Simulation summary

Si(110) with a full monolayer of H, one bound to each top Si atom, surface Si atom (bonded to 2 Si, and to 2 O of the adsorbate; 0.9 Å above the adsorbate-free surface's top heavy atom) beside intact adsorbed RuO4, adsorbed at a surface density of 0.80 × 10¹⁴ per cm² by HSE06 ΔSCF on r²SCAN+rVV10 geometries (remark: its lab check passed, but had no case like this; at best metastable, as a reacted form is lower; a bond of the surface opens) => Si 2p3/2 core-level binding energy (CLBE, from the surface's pre-adsorption vacuum level, aligned to one measured peak) 105.61 eV, Si 2p3/2 relative binding energy (substrate line set to zero) 1.65 eV
homogeneous gas-phase protolytic reaction between Sn(CH₃)(NH₂)₃ and NH₃ producing Sn(NH₂)₄ and CH₄ by ωB97X-D3(BJ) => r(Sn–C) of the reacting bond in the first reactant 2.12 Å, Mayer bond order of the first reactant's reacting tin–carbon bond 1.05, Hirshfeld atomic charge on tin in reactant 1 0.64 e, R_H–N (reacting bond in reactant 2) 1.01 Å, MBO(H–N) for the reacting bond in the second reactant 1.00
bare C54-phase TiSi₂(001), surface Ti atom (bonded to 8 Si, and to 5 C of the adsorbate; 0.4 Å above the adsorbate-free surface's top heavy atom) beside intact adsorbed HfCp(NMe2)3, adsorbed at a surface density of 0.64 × 10¹⁴ per cm² by RPBE ΔSCF on r²SCAN+rVV10 geometries (remark: its lab check passed, but had no case like this; the thin slab distorts; the surface is metastable, as it has a lower form; partly dissociated, with a bond stretched by over 18%; its calibration, in a metal, may not carry over; at best metastable, as a reacted form is lower) => Ti 2p3/2 BE (vs. EF, one-point calibration to experiment) 454.24 eV
a-In-Zn-O (cation ratio In:Zn = 2:1), O atom (bonded to 4 In; 2.62 Å from the defect) at interstitial H (charge -1; as H on metal; nearest metals In at 1.8 Å, In at 1.9 Å, In at 3.0 Å, In at 3.4 Å and Zn at 3.7 Å) by LAK on r²SCAN geometries (remark: such values missed their lab check; a learned potential made the glass; usually not the lowest form at this charge; includes a lasting rearrangement of the glass) => ¹⁷O C_Q -1.14 MHz
exchange reaction BBr₃(g) + Al(C₂H₅)₃(g) → BBr₂CH₂CH₃(g) + Al(C₂H₅)₂Br(g) by PBE0-D3(BJ)//ωB97X-D3(BJ) (remark: not checked against measurements) => enthalpy of reaction at 298 K -137.6 kJ/mol
an O vacancy with added N near the interface of HfO2 on GaN(0001), 0.8 Å into the amorphous HfO2 from interface 1, the Ga face, (0001), of GaN against HfO2 by TASK (remark: one site in one model; a metastable level in HSE06; includes a wider rearrangement of the stack; the same calculation in HSE06 missed its lab check) => ε(+1/0) − E_VBM, GaN 0.91 eV, ε(0/-1) − E_VBM, GaN 0.50 eV
supported Mn_4 cluster on 1L PtSe₂ (1T polytype), lowest total energy among the structures sampled, no cluster-surface reaction by rev-vdW-DF2 (remark: the same calculation in r2SCAN+rVV10 missed its lab check; rests on an intact structure that is metastable against reacting with the surface; its magnetic state differs between methods) => average energy per atom needed to remove all atoms of the cluster from the surface to vacuum as free atoms 2.04 eV
the gas-phase protolysis TaCl5 + CH3CH2OH → Ta(CH3CH2O)Cl4 + HCl by r²SCAN-D4//ωB97X-D3(BJ) (remark: the same calculation in ωB97M-V missed its lab check on transition metals' reaction enthalpies) => enthalpy of reaction at 298 K -37.0 kJ/mol
single Zn-for-Sc substitution in the terminating Sc plane of ScSi(010), lattice constants c < a < b by BEEF-vdW on rescaled rev-vdW-DF2 geometries (remark: the same calculation in rev-vdW-DF2 missed its lab check on pure metals) => E_f(Zn_Sc) with respect to solid Zn and Sc 1.93 eV, segregation energy ΔE_seg referenced to a like site 4.8 Å beneath the surface (negative values favour this site) -0.68 eV
CHOH* on Ru(10-15) bearing 2.4 pre-adsorbed N,N′-dimethylacetamidinate (Me-amd) ligands per nm², 1.69 nm² cell, Me-amd: N,N'-dimethylacetamidinate by r²SCAN+rVV10//rev-vdW-DF2 (remark: the same calculation in rev-vdW-DF2 missed its lab check on clean surfaces; the clean surface's cell may differ in width) => change in adsorption energy relative to the clean surface (positive = weaker binding) 0.08 eV
hafnium dioxide (HfO₂) (Pca2₁), complex formed by carbon on the oxygen site and carbon on the oxygen site, charge +1, spin 1/2, on the O site with 4 Hf at a mean 2.18 Å and the O site with 4 Hf at a mean 2.18 Å, about C1 symmetry, nucleus: O with 4 Hf at 2.12 to 2.26 Å, 2.82 Å from the atom with the most spin by DD-PBE0 on HSE06 geometries (remark: the electron may be partly the host's own) => isotropic ¹⁷O hyperfine constant A_iso -6.55 MHz, ¹⁷O anisotropic hfi parameter (A∥ − a)/2 -2.32 MHz, CQ(¹⁷O) -1.57 MHz, ∫(ρ↑ − ρ↓) dV over the atom's Voronoi cell 0.018 electrons
baddeleyite (zirconium oxide), sulfur on the oxygen site, net charge +1, electron spin 1/2, host O site with 3 bonds to Zr averaging 2.09 Å, symmetry close to C1 by DD-PBE0 on HSE06 geometries (remark: this charge is never the stable one) => N↑ − N↓ summed over all O atoms 0.43 electrons, N↑ − N↓ summed over all S atoms 0.54 electrons, N↑ − N↓ summed over all Zr atoms 0.03 electrons
the aqueous oxidation of the Si-H bond of SiH3-H by peracetic acid with HF, 3 further explicit waters, etchant at 1 mol/L, its parts already together, one-step oxidation by DLPNO-CCSD(T)/CBS//B3LYP-D4 plus ωB97M-V/SMD solvation (remark: this method missed its lab check) => ΔG‡ at 25 °C (maximum rise in G from the reactants or any prior minimum) 136.4 kJ/mol, log10(k_Eyring/s⁻¹) per bond at 25 °C with 1 mol/L pre-associated etchant -11.1
a free-standing (0001) film of 6 cation layers cut from hexagonal (P-3m1) La2O3, indexed on a 3.9 × 3.9 × 6.1 Å cell, 2×2 cell, bare, doped with 1 Si for La and 1 N for O per 53 Å² cell, dopants in the second cation layer by PBEsol on r²SCAN+rVV10 geometries (remark: not checked against measurements) => solution energy (taking up α-cristobalite and NH3 and giving off hexagonal La2O3 and H2O) 3.020 eV per Si, ΔE_vac(doped) − ΔE_vac(undoped) with ΔE_vac taken as dopant-side face minus far face 0.35 eV
reaction PtCl2(CO)2* → PtCl2(CO)* + CO* on Si-terminated PtSi(011) (axes b < a < c) precovered with 2.5 H per nm², periodic surface cell of 1.58 square nanometres by harmonic transition-state theory on RPBE//rev-vdW-DF2 (remark: a pose with a barely broken bond is lower; an adsorbed state may be short-lived; it may split as it lands; a lower path, on which other bonds change too, may exist; may be too fast, as any rise to the separated fragments isn't counted) => log10 k_fwd (s⁻¹) at 200 °C 10.7, log10 k_fwd (s⁻¹) at 300 °C 11.3, log10 k_fwd (s⁻¹) at 400 °C 11.6
cesium interstitial in amorphous Si₂N₂O, net charge +1, mean of the cells by r²SCAN+rVV10 on r²SCAN geometries (remark: not checked against measurements; a learned potential made the glass; the guest binds to a flaw of the glass in some cells; the glass settles at the lowest site, which raises the barrier; a lower path may be missing) => overall barrier to travel 10 Å from the most stable position 7.51 eV
Ru(C₆H₆)* → Ru* + C₆H₆* step on aluminum/ruthenium-terminated RuAl(110) by RPBE//rev-vdW-DF2 (remark: this method puts whole depositions too far uphill) => reaction energy with each species adsorbed separately 1.08 eV
ditungsten nitride (W₂N) (I4₁/amd), substrate-free layer, 0.21 nm thick, parallel to the (100) plane, 1 monolayer, 300 K, transport along [001] by DFT-r2SCAN (remark: not checked against measurements; magnetic here, unlike the bulk, perhaps spuriously) => Sharvin conductance per unit width with EF shifted by -0.2 eV 1.87 G₀/nm, Sharvin conductance per unit width with EF shifted by -0.1 eV 2.15 G₀/nm, Sharvin conductance per unit width with EF shifted by +0.1 eV 3.25 G₀/nm, Sharvin conductance per unit width with EF shifted by +0.2 eV 2.74 G₀/nm
O vacancy near the interface in HfO₂/SiO₂/Si(110), 0.1 Å into the amorphous HfO2 from interface 2, the first interface of SiO2 with HfO2, at a site bonded to 2 Hf + 1 Si by TASK (remark: one site in one model; a nearby site is lower; a lower state of another sort isn't counted; a lower structure may be missing; the same calculation in HSE06 missed its lab check) => defect effective U parameter centered on charge state +1 0.39 eV
the aqueous oxidation of the Si-C bond of Si(OH)F2-CH3 (a cluster model of a low-k organosilicate) by H2O2, 3 further explicit waters, etchant at 1 mol/L, multistep oxidation by LC-ωPBE-D3(BJ)/SMD//B3LYP-D4 (remark: this method missed its lab check) => ΔG‡ at 25 °C (maximum rise in G from the reactants or any prior minimum) 168.4 kJ/mol, lg(k/s⁻¹) per bond from Eyring theory at 25 °C and c(etchant) = 1 mol/L -16.7
Cl substituting for Si at the coincidence interface of B20 CoSi(001) with Ta-terminated WC-type TaN(0001), one solute atom per 1.54 nm², matched at 8:21 surface cells, rotated by 0°, TaN strained by -0.5% and -1.5% by DFT-PBEsol (remark: the same calculation in r2SCAN missed its lab check; an idealized interface, with no sites tried inside the TaN; the interface was relaxed in a higher electronic state; the conductor would break within itself first) => Rice-Wang ΔW_sep per solute, solute retained on the cleaved TaN surface (< 0 embrittling) -3.08 eV
gaseous BH3(thf), name: trihydrido(tetrahydrofuran)boron by binary-encounter-Bethe (BEB) theory on G0W0 levels//ωB97X-D3(BJ) (remark: not checked against measurements) => total ionization cross section at an incident electron energy of 12 eV 0.349 Å², total ionization cross section at an incident electron energy of 15 eV 1.77 Å², total ionization cross section at an incident electron energy of 20 eV 5.06 Å², total ionization cross section at an incident electron energy of 30 eV 10.2 Å², total ionization cross section at an incident electron energy of 50 eV 14.4 Å², total ionization cross section at an incident electron energy of 70 eV 15.4 Å²
niobium trialuminide (NbAl₃) (I4/mmm), silver on the aluminum site, lowest-energy inequivalent site, rich limits bounded by the elemental phases or spontaneous vacancy formation, competing compounds not considered by DFT-r2SCAN (remark: not checked against measurements) => Ag impurity formation energy in the Nb-rich limit, referenced to bulk Ag 0.56 eV, Ag impurity formation energy in the Al-rich limit, referenced to bulk Ag 1.21 eV
wurtzite aluminium nitride (P6₃mc), complex formed by yttrium on the aluminum site and scandium on the aluminum site, charge -1, spin 1/2, about C1 symmetry, nucleus: Al with 4 N at 1.87 to 1.90 Å, 5.31 Å from the atom with the most spin by PBEsol on HSE06 geometries => ²⁷Al nuclear quadrupole coupling constant (NQCC) 2.17 MHz, ∫(ρ↑ − ρ↓) dV over the atom's Voronoi cell 0.009 electrons